First-principles data

| Compound | Space group | Theory | Nearest neighbours (B–O) [Å] | Nearest neighbours (P–O) [Å] | Nearest neighbours (Ag–O) [Å] |
|---|---|---|---|---|---|
| AgB2PO6 | C2/c, no. 15 | r2SCAN+rVV10 | 1.37 | 1.50 | 2.25 |